First-principles data

[r2SCAN on HSE06 geometries] baddeleyite-type hafnium oxide, complex formed by a calcium dopant on a hafnium site and an interstitial copper atom, charge 0, spin 1/2, about C1 symmetry, nucleus: O with 1 Cu at 1.90 Å, 2 Hf at 2.05 to 2.13 Å and 1 Ca at 2.32 Å, 1.9 Å from the atom with the most spin: quadrupole coupling eQVzz/h of ¹⁷O = -3.87 MHz, net spin on the atom (in its Voronoi cell) = 0.104 electrons
[DD-PBE0 on HSE06 geometries] A-type lanthanum oxide, complex formed by a fluorine dopant on an oxygen site and a nitrogen dopant on an oxygen site, charge -1, spin 1/2, on the O site with 6 La at a mean 2.73 Å and the O site with 4 La at a mean 2.39 Å, about Cs symmetry, nucleus: O with 4 La at 2.32 to 2.46 Å, 2.46 Å from the atom with the most spin, mean of 2 alike (remark: this charge is never the stable one; the defect's images may have set the spin's place; the sign means little, as η is near 1): quadrupole coupling eQVzz/h of ¹⁷O = 1.04 MHz
[DD-PBE0 on HSE06 geometries] α-alumina (R-3c), complex formed by a hafnium dopant on an aluminum site and a vacant oxygen site, charge -2, spin 1/2, about C1 symmetry, nucleus: O with 4 Al at 1.88 to 1.93 Å, 3.38 Å from the atom with the most spin (remark: the sign means little, as η is near 1): quadrupole coupling eQVzz/h of ¹⁷O = 2.11 MHz
[r2SCAN on HSE06 geometries] monoclinic zirconia (P2_1/c), molybdenum dopant on a zirconium site, charge 0, spin 1, about C1 symmetry, nucleus: O with 1 Mo at 2.02 Å and 2 Zr at 2.07 to 2.17 Å, 2.02 Å from the atom with the most spin: quadrupole coupling eQVzz/h of ¹⁷O = -2.11 MHz, net spin on the atom (in its Voronoi cell) = 0.050 electrons
[r2SCAN on HSE06 geometries] rutile titanium dioxide (P4_2/mnm), complex formed by a magnesium dopant on a titanium site and an interstitial hydrogen atom, charge 0, spin 1/2, about C1 symmetry, nucleus: O with 3 Ti at 1.93 to 1.98 Å, 2.69 Å from the atom with the most spin (remark: this charge is never the stable one): quadrupole coupling eQVzz/h of ¹⁷O = 1.31 MHz, net spin on the atom (in its Voronoi cell) = 0.029 electrons
[r2SCAN on HSE06 geometries] B1 magnesium oxide, complex formed by a titanium dopant on a magnesium site and a vacant oxygen site, charge 0, spin 1, about C4v symmetry, nucleus: O with 6 Mg at 2.09 to 2.12 Å, 3.59 Å from the atom with the most spin, mean of 4 alike: quadrupole coupling eQVzz/h of ¹⁷O = -0.04 MHz, net spin on the atom (in its Voronoi cell) = 0.009 electrons
[r2SCAN on HSE06 geometries] β-gallium oxide (C2/m), complex formed by a beryllium dopant on a gallium site and a zirconium dopant on a gallium site, charge +1, spin 1/2, on the Ga site with 4 O at a mean 1.84 Å and the Ga site with 6 O at a mean 2.00 Å, about C1 symmetry, nucleus: O with 1 Be at 1.87 Å and 2 Ga at 2.11 Å, with the most spin: quadrupole coupling eQVzz/h of ¹⁷O = -12.7 MHz, net spin on the atom (in its Voronoi cell) = 0.838 electrons
[r2SCAN on HSE06 geometries] HZO (Pc), complex formed by a gallium dopant on a hafnium site and a tantalum dopant on a hafnium site, polar orthorhombic phase, Hf and Zr in alternate (001) planes, charge +1, spin 1/2, about C1 symmetry, nucleus: O with 2 Zr at 2.04 to 2.15 Å and 1 Hf at 2.14 Å, 2.83 Å from the atom with the most spin (remark: a lower, rearranged state exists): quadrupole coupling eQVzz/h of ¹⁷O = 1.97 MHz, net spin on the atom (in its Voronoi cell) = 0.016 electrons
[PBEsol on HSE06 geometries] zirconium silicate (I4_1/amd), phosphorus dopant on a silicon site, charge 0, spin 1/2, about Cs symmetry, nucleus: O with 1 Si at 1.61 Å and 2 Zr at 2.19 Å, 2.19 Å from the atom with the most spin (remark: this charge is never the stable one; not a gapped ground state in this method; the sign means little, as η is near 1): quadrupole coupling eQVzz/h of ¹⁷O = -2.45 MHz
[r2SCAN on HSE06 geometries] alpha-quartz silica (P3_221), complex formed by a carbon dopant on a silicon site and a zirconium dopant on a silicon site, charge -1, spin 1/2, about C1 symmetry, nucleus: O with 1 C at 1.38 Å and 1 Si at 1.63 Å, 1.38 Å from the atom with the most spin (remark: a lower, rearranged state exists): quadrupole coupling eQVzz/h of ¹⁷O = -8.30 MHz, net spin on the atom (in its Voronoi cell) = 0.092 electrons
[r2SCAN on HSE06 geometries] rutile tin dioxide, complex formed by an aluminum dopant on a tin site and a nitrogen dopant on an oxygen site, charge -1, spin 1/2, about C2v symmetry, nucleus: O with 3 Sn at 2.04 to 2.09 Å, 2.74 Å from the atom with the most spin: quadrupole coupling eQVzz/h of ¹⁷O = 5.95 MHz, net spin on the atom (in its Voronoi cell) = -0.001 electrons